Computed values

| compound | space group | functional | 400–700 nm absorption cross section per volume of a sphere in water in the small-particle limit [μm²/μm³] | 700–1350 nm absorption cross section per volume of a sphere in water in the small-particle limit [μm²/μm³] |
|---|---|---|---|---|
| Ti$_2$TaPd | P4/mmm | r2SCAN meta-GGA | 16 | 4.0 |
| SrCu$_2$Ge$_2$ | P4/nmm | r2SCAN meta-GGA | 29 | 4.8 |
| YIrAl$_{11}$ | C2/m | r2SCAN meta-GGA | 9.2 | 2.3 |
| BaAu$_2$GaGe | P4/nmm | r2SCAN meta-GGA | 22 | 4.3 |
| La$_2$Pd$_3$Al$_4$Ge | P$\bar{4}$m2 | r2SCAN meta-GGA | 22 | 6.1 |
| Y$_5$BiTe$_5$ | C2/m | r2SCAN+rVV10 | 7.9 | 15 |
| SrMgPt$_4$ | F$\bar{4}$3m | r2SCAN meta-GGA | 20 | 4.9 |
| Ru$_2$PtGa$_4$ | I4/mmm | r2SCAN meta-GGA | 17 | 5.9 |
| NiPt$_2$Zn$_3$ | P4/mmm | r2SCAN meta-GGA | 21 | 5.1 |
| Y$_8$Si$_3$Te$_4$S | R$\bar{3}$m | r2SCAN+rVV10 | 15 | 6.2 |
| CaLaPt | P4/mmm | r2SCAN meta-GGA | 34 | 5.3 |
| LaPtGeSi$_2$ | I4mm | r2SCAN meta-GGA | 11 | 4.7 |